Calculated properties

1. electrode reaction [Ru(C$_2$H$_6$O$_7$P$_2$)(H$_2$O)$_4$]⁺ + e⁻ = [Ru(C$_2$H$_6$O$_7$P$_2$)(H$_2$O)$_4$] in aqueous solution, ligand, in any protonation state: 1-hydroxyethane-1,1-diphosphonate: ωB97M-V/SMD//B3LYP-D4 with no outer waters and a literature proton hydration energy (remark: this method missed its lab check; the method's mean absolute error on like measurements is 0.49 V) standard-state reduction potential referenced to SHE 0.50 V
2. half-cell reaction [Cu(C$_5$HF$_6$O$_2$)(H$_2$O)$_4$]⁺(aq) + e⁻ ⇌ [Cu(C$_5$HF$_6$O$_2$)(H$_2$O)$_2$](aq) + 2 H$_2$O in water, ligand, in any protonation state: hexafluoroacetylacetonate: r2SCAN-D4/SMD//B3LYP-D4 with 12 explicit outer waters (remark: the method's mean absolute error on like measurements is 0.30 V) standard-state reduction potential referenced to SHE -0.04 V
3. reduction of [TiCl(OH)(H$_2$O)$_4$]²⁺ by e⁻ and H⁺ to [TiCl(H$_2$O)$_5$]²⁺ in water: ωB97M-V/C-PCM//B3LYP-D4 with no outer waters (remark: the same calculation in ωB97M-V/SMD missed its lab check) standard-state reduction potential referenced to SHE 0.77 V
4. coupled transfer of 2 e⁻ and 2 H⁺ to the [GeF$_2$(OH)$_3$]⁻ anion in water to form [GeF$_2$(OH)]⁻ plus 2 H$_2$O: PBE0-D3(BJ)/SMD//B3LYP-D4 with no outer waters (remark: the same calculation in ωB97M-V/SMD missed its lab check; the method's mean absolute error on like measurements is 0.38 V) standard-state reduction potential referenced to SHE -0.13 V
5. aqueous [WOCl$_2$(OH)$_2$(H$_2$O)]⁻,H⁺/[WCl$_2$(OH)$_3$(H$_2$O)]⁻ couple (one e⁻): PBE0-D3(BJ)/SMD//B3LYP-D4 with no outer waters (remark: the same calculation in ωB97M-V/SMD missed its lab check; the method's mean absolute error on like measurements is 0.38 V) standard-state reduction potential referenced to SHE -0.69 V
6. the aqueous half-reaction [WOF4(H2O)] + e⁻ ⇌ [WOF4(H2O)]⁻: ωB97M-V/C-PCM//B3LYP-D4 with no outer waters and a literature proton hydration energy (remark: the same calculation in ωB97M-V/SMD missed its lab check) standard-state reduction potential referenced to SHE 0.21 V
7. the aqueous half-reaction [Ce(C2H6O7P2)(H2O)7]²⁺ + e⁻ ⇌ [Ce(C2H6O7P2)(H2O)6]⁺ + H2O, ligand, in any protonation state: 1-hydroxyethane-1,1-diphosphonate: PBE0-D3(BJ)/SMD//B3LYP-D4 with no outer waters and a literature proton hydration energy (remark: the same calculation in ωB97M-V/SMD missed its lab check; the method's mean absolute error on like measurements is 0.38 V) standard-state reduction potential referenced to SHE 1.96 V
8. reduction [Cu(C$_6$H$_4$O$_2$)$_2$]²⁻ + e⁻ = [Cu(C$_6$H$_4$O$_2$)$_2$]³⁻ in aqueous solution, ligand, in any protonation state: catecholate: r2SCAN-D4/SMD//B3LYP-D4 with 12 explicit outer waters (remark: the method's mean absolute error on like measurements is 0.30 V) standard-state reduction potential referenced to SHE -1.06 V
9. [Cu(H$_2$PO$_4$)$_2$(H$_2$O)$_4$]/[Cu(H$_2$PO$_4$)$_2$(H$_2$O)]⁻ + 3 H$_2$O couple in water, ligand, in any protonation state: phosphate: ωB97M-V/C-PCM//B3LYP-D4 with no outer waters and a literature proton hydration energy (remark: the same calculation in ωB97M-V/SMD missed its lab check) standard-state reduction potential referenced to SHE 0.41 V
10. the aqueous half-reaction [Ce(C10H12N2O8)(H2O)2] + e⁻ ⇌ [Ce(C10H12N2O8)(H2O)2]⁻, ligand, in any protonation state: ethylenediaminetetraacetate: r2SCAN-D4/SMD//B3LYP-D4 with 12 explicit outer waters (remark: the method's mean absolute error on like measurements is 0.30 V; Ce's f orbital was held fixed, which can move it by several kJ/mol) standard-state reduction potential referenced to SHE -0.03 V
11. aqueous half-reaction [TiF$_3$(OH)(H$_2$O)$_2$] + e⁻ ⇌ [TiF$_3$(OH)(H$_2$O)$_2$]⁻: r2SCAN-D4/SMD//B3LYP-D4 with 12 explicit outer waters (remark: the method's mean absolute error on like measurements is 0.30 V) standard-state reduction potential referenced to SHE -0.78 V
12. the aqueous half-reaction [Cr(NH3)(H2O)5]³⁺ + e⁻ ⇌ [Cr(NH3)(H2O)5]²⁺: r2SCAN-D4/SMD//B3LYP-D4 with no outer waters and a literature proton hydration energy (remark: the same calculation in ωB97M-V/SMD missed its lab check; the method's mean absolute error on like measurements is 0.26 V) standard-state reduction potential referenced to SHE -0.24 V